First-principles data

With r2SCAN+rVV10, we obtain for O1 Pb2 Sr6 (No. 14) an elongation of the equilibrium shape of 1.01, a flatness of the equilibrium shape of 1.03, a share of the equilibrium shape on its main form of face of 32 %, a mean surface energy of the equilibrium shape of 0.60 J/m², a formation energy of a 5 nm particle of -0.961 eV per atom and a sphericity of the equilibrium shape of 0.911.
Calculations on Hf1 N3 Ti2 (No. 71) with r²SCAN yield an elongation of the equilibrium shape of 1, a flatness of the equilibrium shape of 1, a share of the equilibrium shape on its main form of face of 66 %, a mean surface energy of the equilibrium shape of 1.54 J/m², a formation energy of a 5 nm particle of -1.755 eV per atom and a sphericity of the equilibrium shape of 0.81.